Within DFT (r2SCAN), Sc on Si's site in beta-Si3N4 (P63/m) (charge -1, atom: N with 2 Si at 1.66 to 1.67 Å and 1 Sc at 1.99 Å, 2.0 Å from the defect) is found to have a ground-state Bader charge of N of -2.19 e and a Δq_Bader(N) relative to the pristine bulk of 0.12 e.